Simulation summary

We ran r²SCAN+rVV10 on amorphous ZnO–MgO–HfO2–In2O3 (47.2 mol% ZnO, 28.7 mol% MgO, 21.5 mol% HfO2, 2.6 mol% In2O3) (remark: a learned potential made the glass; this method failed its lab check; its conductivities tend to be low) and found that its harmonic (Allen-Feldman) thermal conductivity at 100 K is 0.413 W/(m K), its harmonic (Allen-Feldman) thermal conductivity at 150 K is 0.560 W/(m K), its harmonic (Allen-Feldman) thermal conductivity at 200 K is 0.665 W/(m K), its harmonic (Allen-Feldman) thermal conductivity at 250 K is 0.738 W/(m K), its harmonic (Allen-Feldman) thermal conductivity at 400 K is 0.850 W/(m K) and its harmonic (Allen-Feldman) thermal conductivity at 500 K is 0.883 W/(m K). We ran r²SCAN+rVV10 on amorphous In56Si25Sn11Zn8 oxide (remark: a learned potential made the glass; this method failed its lab check; its conductivities tend to be low) and found that its harmonic (Allen-Feldman) thermal conductivity at 600 K is 0.728 W/(m K). We ran r²SCAN+rVV10 on amorphous Ca40Si38Al22 oxynitride with 33% N (remark: a learned potential made the glass; this method failed its lab check; its conductivities tend to be low) and found that its harmonic (Allen-Feldman) thermal conductivity at 600 K is 1.09 W/(m K). When amorphous ZnO-In2O3-SnO2 (molar ratio 67.5:22.7:9.8) is calculated with r²SCAN+rVV10 (remark: a learned potential made the glass; this method failed its lab check; its conductivities tend to be low), the harmonic (Allen-Feldman) thermal conductivity at 100 K is 0.452 W/(m K), the harmonic (Allen-Feldman) thermal conductivity at 150 K is 0.584 W/(m K), the harmonic (Allen-Feldman) thermal conductivity at 200 K is 0.673 W/(m K), the harmonic (Allen-Feldman) thermal conductivity at 250 K is 0.733 W/(m K), the harmonic (Allen-Feldman) thermal conductivity at 400 K is 0.823 W/(m K) and the harmonic (Allen-Feldman) thermal conductivity at 500 K is 0.849 W/(m K). When amorphous SiO2–Li2O–B2O3 (89.5 mol% SiO2, 6.6 mol% Li2O, 3.9 mol% B2O3) is calculated with r²SCAN+rVV10 (remark: a learned potential made the glass; this method failed its lab check; its conductivities tend to be low), the harmonic (Allen-Feldman) thermal conductivity at 100 K is 0.460 W/(m K), the harmonic (Allen-Feldman) thermal conductivity at 150 K is 0.642 W/(m K), the harmonic (Allen-Feldman) thermal conductivity at 200 K is 0.771 W/(m K), the harmonic (Allen-Feldman) thermal conductivity at 250 K is 0.865 W/(m K), the harmonic (Allen-Feldman) thermal conductivity at 400 K is 1.03 W/(m K) and the harmonic (Allen-Feldman) thermal conductivity at 500 K is 1.10 W/(m K). When amorphous HfO2–BaO–La2O3 (56.7 mol% HfO2, 40.2 mol% BaO, 3.1 mol% La2O3) is calculated with r²SCAN+rVV10 (remark: a learned potential made the glass; this method failed its lab check; its conductivities tend to be low), the harmonic (Allen-Feldman) thermal conductivity at 100 K is 0.338 W/(m K), the harmonic (Allen-Feldman) thermal conductivity at 150 K is 0.437 W/(m K), the harmonic (Allen-Feldman) thermal conductivity at 200 K is 0.508 W/(m K), the harmonic (Allen-Feldman) thermal conductivity at 250 K is 0.557 W/(m K), the harmonic (Allen-Feldman) thermal conductivity at 400 K is 0.632 W/(m K) and the harmonic (Allen-Feldman) thermal conductivity at 500 K is 0.655 W/(m K). When amorphous Al2O3–SrO–TiO2 (43.9 mol% Al2O3, 36 mol% SrO, 20.1 mol% TiO2) is calculated with r²SCAN+rVV10 (remark: a learned potential made the glass; this method failed its lab check; its conductivities tend to be low), the harmonic (Allen-Feldman) thermal conductivity at 600 K is 1.12 W/(m K). We ran r²SCAN+rVV10 on amorphous ZnO–SiO2–WO3 (50 mol% ZnO, 30 mol% SiO2, 20 mol% WO3) (remark: a learned potential made the glass; this method failed its lab check; its conductivities tend to be low) and found that its harmonic (Allen-Feldman) thermal conductivity at 600 K is 0.617 W/(m K). When amorphous Ge35Te35Se30 (at.%) is calculated with r²SCAN+rVV10 (remark: a learned potential made the glass; this method failed its lab check; its conductivities tend to be low), the harmonic (Allen-Feldman) thermal conductivity at 600 K is 0.140 W/(m K). When amorphous Si oxynitride with 11% N is calculated with r²SCAN+rVV10 (remark: a learned potential made the glass; the cells have voids; this method failed its lab check; its conductivities tend to be low), the harmonic (Allen-Feldman) thermal conductivity at 600 K is 1.18 W/(m K). We ran r²SCAN+rVV10 on amorphous As22Te17Se61 (at.%) (remark: a learned potential made the glass; this method failed its lab check; its conductivities tend to be low) and found that its harmonic (Allen-Feldman) thermal conductivity at 600 K is 0.140 W/(m K). We ran r²SCAN+rVV10 on amorphous C50N17Si33 (2.460 g/cm3) (remark: a learned potential made the glass; this method failed its lab check; its conductivities tend to be low) and found that its harmonic (Allen-Feldman) thermal conductivity at 600 K is 1.39 W/(m K). When amorphous ZrO2–BaO (60 mol% ZrO2, 40 mol% BaO) is calculated with r²SCAN+rVV10 (remark: a learned potential made the glass; this method failed its lab check; its conductivities tend to be low), the harmonic (Allen-Feldman) thermal conductivity at 100 K is 0.360 W/(m K), the harmonic (Allen-Feldman) thermal conductivity at 150 K is 0.474 W/(m K), the harmonic (Allen-Feldman) thermal conductivity at 200 K is 0.554 W/(m K), the harmonic (Allen-Feldman) thermal conductivity at 250 K is 0.609 W/(m K), the harmonic (Allen-Feldman) thermal conductivity at 400 K is 0.692 W/(m K) and the harmonic (Allen-Feldman) thermal conductivity at 500 K is 0.717 W/(m K). When amorphous SnO2–Al2O3–In2O3 (71.8 mol% SnO2, 25 mol% Al2O3, 3.2 mol% In2O3) is calculated with r²SCAN+rVV10 (remark: a learned potential made the glass; this method failed its lab check; its conductivities tend to be low), the harmonic (Allen-Feldman) thermal conductivity at 100 K is 0.411 W/(m K), the harmonic (Allen-Feldman) thermal conductivity at 150 K is 0.581 W/(m K), the harmonic (Allen-Feldman) thermal conductivity at 200 K is 0.708 W/(m K), the harmonic (Allen-Feldman) thermal conductivity at 250 K is 0.801 W/(m K), the harmonic (Allen-Feldman) thermal conductivity at 400 K is 0.954 W/(m K) and the harmonic (Allen-Feldman) thermal conductivity at 500 K is 1.00 W/(m K). When amorphous Ti90Bi10 oxide is calculated with r²SCAN+rVV10 (remark: a learned potential made the glass; this method failed its lab check; its conductivities tend to be low), the harmonic (Allen-Feldman) thermal conductivity at 600 K is 1.31 W/(m K). When amorphous C65Si35 at 2.462 g/cm³ is calculated with r²SCAN+rVV10 (remark: a learned potential made the glass; this method failed its lab check; its conductivities tend to be low), the harmonic (Allen-Feldman) thermal conductivity at 100 K is 0.429 W/(m K), the harmonic (Allen-Feldman) thermal conductivity at 150 K is 0.669 W/(m K), the harmonic (Allen-Feldman) thermal conductivity at 200 K is 0.839 W/(m K), the harmonic (Allen-Feldman) thermal conductivity at 250 K is 0.955 W/(m K), the harmonic (Allen-Feldman) thermal conductivity at 400 K is 1.13 W/(m K) and the harmonic (Allen-Feldman) thermal conductivity at 500 K is 1.19 W/(m K). We ran r²SCAN+rVV10 on amorphous Si83La17 oxide (remark: a learned potential made the glass; this method failed its lab check; its conductivities tend to be low) and found that its harmonic (Allen-Feldman) thermal conductivity at 100 K is 0.388 W/(m K), its harmonic (Allen-Feldman) thermal conductivity at 150 K is 0.530 W/(m K), its harmonic (Allen-Feldman) thermal conductivity at 200 K is 0.630 W/(m K), its harmonic (Allen-Feldman) thermal conductivity at 250 K is 0.704 W/(m K), its harmonic (Allen-Feldman) thermal conductivity at 400 K is 0.837 W/(m K) and its harmonic (Allen-Feldman) thermal conductivity at 500 K is 0.886 W/(m K). When amorphous Al71Si16Ba8Sr5 oxide is calculated with r²SCAN+rVV10 (remark: a learned potential made the glass; this method failed its lab check; its conductivities tend to be low), the harmonic (Allen-Feldman) thermal conductivity at 100 K is 0.440 W/(m K), the harmonic (Allen-Feldman) thermal conductivity at 150 K is 0.658 W/(m K), the harmonic (Allen-Feldman) thermal conductivity at 200 K is 0.817 W/(m K), the harmonic (Allen-Feldman) thermal conductivity at 250 K is 0.934 W/(m K), the harmonic (Allen-Feldman) thermal conductivity at 400 K is 1.13 W/(m K) and the harmonic (Allen-Feldman) thermal conductivity at 500 K is 1.19 W/(m K). When amorphous Si62Ba38 oxide is calculated with r²SCAN+rVV10 (remark: a learned potential made the glass; this method failed its lab check; its conductivities tend to be low), the harmonic (Allen-Feldman) thermal conductivity at 100 K is 0.307 W/(m K), the harmonic (Allen-Feldman) thermal conductivity at 150 K is 0.390 W/(m K), the harmonic (Allen-Feldman) thermal conductivity at 200 K is 0.447 W/(m K), the harmonic (Allen-Feldman) thermal conductivity at 250 K is 0.489 W/(m K), the harmonic (Allen-Feldman) thermal conductivity at 400 K is 0.567 W/(m K) and the harmonic (Allen-Feldman) thermal conductivity at 500 K is 0.595 W/(m K). We ran r²SCAN+rVV10 on amorphous Ge50In20Te30 (remark: a learned potential made the glass; this method failed its lab check; its conductivities tend to be low) and found that its harmonic (Allen-Feldman) thermal conductivity at 100 K is 0.182 W/(m K), its harmonic (Allen-Feldman) thermal conductivity at 150 K is 0.194 W/(m K), its harmonic (Allen-Feldman) thermal conductivity at 200 K is 0.198 W/(m K), its harmonic (Allen-Feldman) thermal conductivity at 250 K is 0.201 W/(m K), its harmonic (Allen-Feldman) thermal conductivity at 400 K is 0.203 W/(m K) and its harmonic (Allen-Feldman) thermal conductivity at 500 K is 0.204 W/(m K). We ran r²SCAN+rVV10 on amorphous Ge50Si14Se36 (at.%) (remark: a learned potential made the glass; this method failed its lab check; its conductivities tend to be low) and found that its harmonic (Allen-Feldman) thermal conductivity at 600 K is 0.242 W/(m K). When amorphous Ga2O3-In2O3-ZnO (molar ratio 31.2:25:43.8) is calculated with r²SCAN+rVV10 (remark: a learned potential made the glass; this method failed its lab check; its conductivities tend to be low), the harmonic (Allen-Feldman) thermal conductivity at 600 K is 0.842 W/(m K). We ran r²SCAN+rVV10 on amorphous ZnO–Al2O3 (88.3 mol% ZnO, 11.7 mol% Al2O3) (remark: a learned potential made the glass; this method failed its lab check; its conductivities tend to be low) and found that its harmonic (Allen-Feldman) thermal conductivity at 600 K is 0.843 W/(m K). When amorphous TiO2–Ta2O5–Nb2O5 (54 mol% TiO2, 24.1 mol% Ta2O5, 21.9 mol% Nb2O5) is calculated with r²SCAN+rVV10 (remark: a learned potential made the glass; this method failed its lab check; its conductivities tend to be low), the harmonic (Allen-Feldman) thermal conductivity at 100 K is 0.394 W/(m K), the harmonic (Allen-Feldman) thermal conductivity at 150 K is 0.548 W/(m K), the harmonic (Allen-Feldman) thermal conductivity at 200 K is 0.659 W/(m K), the harmonic (Allen-Feldman) thermal conductivity at 250 K is 0.741 W/(m K), the harmonic (Allen-Feldman) thermal conductivity at 400 K is 0.879 W/(m K) and the harmonic (Allen-Feldman) thermal conductivity at 500 K is 0.925 W/(m K). When amorphous La2O3–BaO–HfO2 (61.3 mol% La2O3, 29 mol% BaO, 9.7 mol% HfO2) is calculated with r²SCAN+rVV10 (remark: a learned potential made the glass; this method failed its lab check; its conductivities tend to be low), the harmonic (Allen-Feldman) thermal conductivity at 600 K is 0.737 W/(m K). We ran r²SCAN+rVV10 on amorphous Al60Hf31Ta9 oxide (remark: a learned potential made the glass; this method failed its lab check; its conductivities tend to be low) and found that its harmonic (Allen-Feldman) thermal conductivity at 100 K is 0.372 W/(m K), its harmonic (Allen-Feldman) thermal conductivity at 150 K is 0.560 W/(m K), its harmonic (Allen-Feldman) thermal conductivity at 200 K is 0.711 W/(m K), its harmonic (Allen-Feldman) thermal conductivity at 250 K is 0.826 W/(m K), its harmonic (Allen-Feldman) thermal conductivity at 400 K is 1.02 W/(m K) and its harmonic (Allen-Feldman) thermal conductivity at 500 K is 1.09 W/(m K). When amorphous SnO2–ZrO2–MgO–Ga2O3 (39.6 mol% SnO2, 28.6 mol% ZrO2, 22 mol% MgO, 9.9 mol% Ga2O3) is calculated with r²SCAN+rVV10 (remark: a learned potential made the glass; this method failed its lab check; its conductivities tend to be low), the harmonic (Allen-Feldman) thermal conductivity at 600 K is 1.05 W/(m K). We ran r²SCAN+rVV10 on amorphous Ge13As47Se40 (at.%) (remark: a learned potential made the glass; this method failed its lab check; its conductivities tend to be low) and found that its harmonic (Allen-Feldman) thermal conductivity at 100 K is 0.136 W/(m K), its harmonic (Allen-Feldman) thermal conductivity at 150 K is 0.145 W/(m K), its harmonic (Allen-Feldman) thermal conductivity at 200 K is 0.149 W/(m K), its harmonic (Allen-Feldman) thermal conductivity at 250 K is 0.151 W/(m K), its harmonic (Allen-Feldman) thermal conductivity at 400 K is 0.153 W/(m K) and its harmonic (Allen-Feldman) thermal conductivity at 500 K is 0.154 W/(m K). We ran r²SCAN+rVV10 on amorphous As27Te29S27Se17 (remark: a learned potential made the glass; this method failed its lab check; its conductivities tend to be low) and found that its harmonic (Allen-Feldman) thermal conductivity at 600 K is 0.137 W/(m K). When amorphous Ta2O5–Ga2O3 (65 mol% Ta2O5, 35 mol% Ga2O3) is calculated with r²SCAN+rVV10 (remark: a learned potential made the glass; this method failed its lab check; its conductivities tend to be low), the harmonic (Allen-Feldman) thermal conductivity at 600 K is 0.752 W/(m K). When an amorphous solid of 80.0% TeO2, 15.0% Li2O, 5.0% TiO2 by moles is calculated with r²SCAN+rVV10 (remark: a learned potential made the glass; this method failed its lab check; its conductivities tend to be low), the harmonic (Allen-Feldman) thermal conductivity at 100 K is 0.297 W/(m K), the harmonic (Allen-Feldman) thermal conductivity at 150 K is 0.387 W/(m K), the harmonic (Allen-Feldman) thermal conductivity at 200 K is 0.450 W/(m K), the harmonic (Allen-Feldman) thermal conductivity at 250 K is 0.495 W/(m K), the harmonic (Allen-Feldman) thermal conductivity at 400 K is 0.569 W/(m K) and the harmonic (Allen-Feldman) thermal conductivity at 500 K is 0.593 W/(m K). When amorphous ZnO–GeO2–Ga2O3 (68.4 mol% ZnO, 26.3 mol% GeO2, 5.3 mol% Ga2O3) is calculated with r²SCAN+rVV10 (remark: a learned potential made the glass; this method failed its lab check; its conductivities tend to be low), the harmonic (Allen-Feldman) thermal conductivity at 100 K is 0.438 W/(m K), the harmonic (Allen-Feldman) thermal conductivity at 150 K is 0.555 W/(m K), the harmonic (Allen-Feldman) thermal conductivity at 200 K is 0.630 W/(m K), the harmonic (Allen-Feldman) thermal conductivity at 250 K is 0.680 W/(m K), the harmonic (Allen-Feldman) thermal conductivity at 400 K is 0.757 W/(m K) and the harmonic (Allen-Feldman) thermal conductivity at 500 K is 0.781 W/(m K).